DFT results

optB86b-vdW on r2SCAN geometries run on Os (osmium) in P6_3/mmc, #194, vacancy-mediated Ta diffusion, on the Os sublattice, in a pair with one Os vacancy (remark: not checked against measurements) finished: migration barrier within the (001) plane = 3.08 eV, upper limit on the migration energy for diffusion in all three dimensions = 3.20 eV, highest transition-state energy among the impurity hops, referenced to the ground-state impurity–vacancy complex = 2.21 eV, vacancy–solute binding energy, positive for attraction = 0.14 eV
RPBE run on diffusion of the interstitial C along the coincidence interface of tetragonal MoSi2(110) with Ti-terminated TiN(111), commensurate 4:9 interface supercell, rotated 0.1°, TiN strained 0.9%/0.6% (remark: the same calculation in r2SCAN missed its lab check; an idealized interface) finished: Em along [-111] = 1.96 eV, migration energy barrier for the in-plane direction perpendicular to [-111] = 1.96 eV, excess migration barrier over bulk for the easiest direction = 1.60 eV, migration barrier in the easiest direction minus the bulk's, plus the segregation energy = -1.71 eV
optB86b-vdW on r2SCAN geometries run on ZrSi2 in Cmcm, Ir migration by the interstitial mechanism, axes c < a < b (remark: not checked against measurements) finished: Em along [100] = 3.17 eV, upper bound on the migration barrier within the (010) plane = 3.23 eV, upper limit on the migration energy for diffusion in all three dimensions = 5.78 eV, solution energy at the highest saddle point, relative to bulk Ir = 2.35 eV
r2SCAN meta-GGA run on diffusion of the interstitial H along the (112)[1-10] symmetric tilt grain boundary in C11b MoSi2 (remark: not checked against measurements) finished: Em along [1-10] = 0.68 eV, Em along [11-1] = 1.16 eV, excess migration barrier over bulk for the easiest direction = 0.32 eV, migration barrier in the easiest direction minus the bulk's, plus the segregation energy = -0.58 eV
r2SCAN meta-GGA run on W (wolfram) in Pm-3n, #223, Zn interstitial migration (remark: not checked against measurements; activation energies built on it missed their lab check) finished: 3D migration barrier = 0.30 eV
RPBE on r2SCAN geometries run on NbN in P-6m2, Ni migration by the vacancy mechanism, on N's site, paired with a vacancy of N (remark: not checked against measurements; activation energies built on it missed their lab check) finished: migration barrier within the (001) plane = 2.40 eV, upper limit on the migration energy for diffusion in all three dimensions = 5.13 eV, highest transition-state energy among the impurity hops, referenced to the ground-state impurity–vacancy complex = 0.36 eV
PBEsol on r2SCAN geometries run on NbSi2 (niobium disilicide) in P6_222, #180, Ir interstitial migration (remark: not checked against measurements) finished: Em along [100] = 1.79 eV, 3D migration barrier = 2.22 eV, solution energy at the highest saddle point, relative to bulk Ir = 4.21 eV
optB86b-vdW on r2SCAN geometries run on AlOs in Pm-3m, #221, vacancy-mediated Ti diffusion, on the Al sublattice, in a pair with one Al vacancy (remark: not checked against measurements; activation energies built on it missed their lab check) finished: 3D migration barrier = 4.18 eV, highest transition-state energy among the impurity hops, referenced to the ground-state impurity–vacancy complex = 4.18 eV